Simulation summary

Compound, Symmetry, System, Method, Remark, Result, experimental value
MgScCo2Ni2, Imm2, -, PBEsol+DMFT, -, maximum long-time d-shell magnetic moment in the paramagnetic phase 0.573 μ_B; max. instantaneous d moment 1.500 μ_B; m*/m_band 1.827, -
rhombohedral HgSnCl6, R-3, -, DFT-LDA, -, E_form -0.96 eV/atom, -
Ta2WMoC4, Amm2, -, BEEF-vdW, -, E_form -0.19 eV/atom, -
tetragonal TiAuIn2, P4/mmm, uniaxial strain ε = -2.4% along [001], MS2, -, N(E) within ~0.2 eV of EF 0.520 states/eV per atom; average Fermi velocity 4.532 10⁵ m/s; E(ε) − E(0) 3.773 meV/atom; uniaxial tensile stress (negative in compression) -2.544 GPa, -
tetragonal BaSr2Zn, P4mm, -, r2SCAN meta-GGA, -, ρ(300 K) 46.2 μΩ cm, -
Sc3GaN4, I4/mmm, -, HSE06 hybrid DFT, -, "computed direct gap Eg,dir 1.630 eV", -
cubic LiYRhBi, F-43m, -, DFT (PBEsol), without LO-TO splitting, maximum zone-center phonon frequency (no LO-TO splitting) 324 1/cm, -
InAl3P2SbAs, Amm2, -, r2SCAN meta-GGA, -, average volume per atom 24.4 A^3/atom, -
ferruccite (NaBF4), Cmcm, -, DFT-LDA, -, computed band-gap energy 7.56 eV, -
Ti2WCu6, P6/mmm, -, r2SCAN meta-GGA, -, average volume per atom 12.9 A^3/atom, -
Sr2CaAl, P4mm, -, DFT (PBEsol), doubtful, average Fermi velocity 2.948 10⁵ m/s, -
monoclinic CaAuO2, C2/m, constrained to the SrAuO2 lattice, r2SCAN meta-GGA, -, mean distance to the closest neighbouring atom 2.182 Å; mean bond length between the Ca site and its 6 nearest neighbours 2.577 Å, -
tetragonal ordered Sr0.25Ca0.75S, P4/mmm, uniaxial strain ε = +1.5% along [110], r2SCAN meta-GGA, -, computed band-gap energy 2.84 eV, -
hexagonal VWRuC, P-6m2, -, SevenNet-l3i5 (machine-learned potential), -, average volume per atom 12.4 A^3/atom, -
orthorhombic TaPdGeSi, Pmn2_1, -, HSE06 hybrid DFT, -, computed band-gap energy 0.00 eV, -
tetragonal Sr2BaBN3, P4/mmm, -, HLE17, -, me* 0.41 m0, -
tetragonal NbCu2, I4/mmm, -, TPSS, doubtful: it includes the strain energy of another functional's geometry, E_form 0.09 eV/atom, -
cubic Ca3AsBr3, Pm-3m, -, MS0, -, computed band-gap energy 2.26 eV, -
rhombohedral CsAuF6, R-3, (10-10) plane strained biaxially by -3%, SOGGA11-X, -, "computed direct gap Eg,dir 7.067 eV", -
fluorite-type BaF2, -, "(110) biaxial strain, ε∥ = +1.6%, ε⊥ = 0", G0W0+BSE, -, exciton binding energy (lowest direct state) 1.285 eV; lowest optically allowed excitonic transition energy 8.503 eV; refractive index at λ = 589 nm from the Bethe–Salpeter equation 1.567, unstrained BaF2 (Fm-3m): refractive index = 1.45 (infrared window)
hexagonal TiNiGa, P-62m, -, HSE03, -, computed band-gap energy 0.00 eV, -
BaCdAg2Zn, F222, -, DFT-LDA, doubtful: it includes the strain energy of another functional's geometry, E_form -0.15 eV/atom, -
rhombohedral SrPtAuIn, R3m, -, SevenNet-l3i5 (machine-learned potential), -, E_form -0.67 eV/atom, -
trigonal ordered BeZn2S2.5Se0.5, P3m1, -, r2SCAN meta-GGA, -, E_form -0.99 eV/atom, -
orthorhombic ordered Ba0.5Sr0.5O, Pmma, superlattice with a 1 + 1 repeat, DFT (PBEsol), -, average volume per atom 18.4 A^3/atom, -
tetragonal Ti3Au, P4/mmm, -, DFT (PBEsol), without LO-TO splitting, maximum zone-center phonon frequency (no LO-TO splitting) 282 1/cm, -
rhombohedral PdCu, R-3m, constrained to the PdAg lattice, OFR2, -, N(E) within ~0.2 eV of EF 0.564 states/eV per atom; average Fermi velocity 5.664 10⁵ m/s, -
CaLaIrCu, P3m1, -, HSE03+SOC, -, average volume per atom 24.8 A^3/atom, -
monoclinic K4H2ClBr, P2/m, "(001) biaxial strain, ε∥ = +3%, ε⊥ = 0", r²SCAN+D4, -, E(ε) − E(0) 5.034 meV/atom; average in-plane stress (tensile positive) 0.869 GPa, -
half-Heusler ScAuPb, -, -, DFT (PBEsol), doubtful: the gap is so narrow that the bands may be crossed or inverted, "computed direct gap Eg,dir 0.272 eV", -
Ga4P2AsSb, Pmm2, -, GFN1-xTB (tight binding), -, Debye temperature ΘD from the average sound velocity 300.9 K, -
monoclinic MoInOCl4, C2, -, r²SCAN+rVV10, -, "crystallographic density Dx 3.739 g/cm3; mean distance to the closest neighbouring atom 2.269 Å; cell parameter a 11.83 Å; unit cell dimension b 4.019 Å; lattice parameter c 7.300 Å; ∠(a, c) of the conventional cell 109.4 deg", -